Formula  Space group  Functional  Result
B3Ba5ClO9  C2221  r²SCAN+SOC  valence spin splitting 0.00 meV; conduction spin splitting 0.00 meV
C13H22O  P-1  r²SCAN+SOC  valence spin splitting 0.00 meV; valence spin splitting coefficient α 0.00 eV Å; conduction spin splitting 0.00 meV; conduction spin splitting coefficient α 0.00 eV Å
GeHf2O8Zr  I-42m  r²SCAN+SOC  valence spin splitting 0.00 meV; conduction spin splitting 33 meV
FO10Rb2ScSi4  P21/m  r²SCAN+SOC  valence spin splitting 0.00 meV; valence spin splitting coefficient α 0.00 eV Å; conduction spin splitting 0.00 meV; conduction spin splitting coefficient α 0.00 eV Å
O4SbTa  Pna21  r²SCAN+SOC  valence spin splitting 5 meV; conduction spin splitting 80 meV
AlBO4Pb  Pnma  r²SCAN+SOC  valence spin splitting 0.00 meV; valence spin splitting coefficient α 0.00 eV Å; conduction spin splitting 0.00 meV; conduction spin splitting coefficient α 0.00 eV Å
CeO4Rb4  P-1  r²SCAN+SOC  valence spin splitting 0.00 meV; valence spin splitting coefficient α 0.00 eV Å; conduction spin splitting 0.00 meV; conduction spin splitting coefficient α 0.00 eV Å
CeNa2PbSe4  P2/m  r²SCAN+SOC  valence spin splitting 0.00 meV; valence spin splitting coefficient α 0.00 eV Å; conduction spin splitting 0.00 meV; conduction spin splitting coefficient α 0.00 eV Å
C11H10N2O2S2  P-1  r²SCAN+SOC  valence spin splitting 0.00 meV; valence spin splitting coefficient α 0.00 eV Å; conduction spin splitting 0.00 meV; conduction spin splitting coefficient α 0.00 eV Å
Ac2MgO6Sn  P21/c  r²SCAN+SOC  valence spin splitting 0.00 meV; valence spin splitting coefficient α 0.00 eV Å; conduction spin splitting 0.00 meV; conduction spin splitting coefficient α 0.00 eV Å
FNZn2  Pna21  r²SCAN+SOC  valence spin splitting 1 meV; conduction spin splitting 0.00 meV
Na3BeAlSi2O8  P21212  r²SCAN+SOC  valence spin splitting 0.00 meV; conduction spin splitting 0.00 meV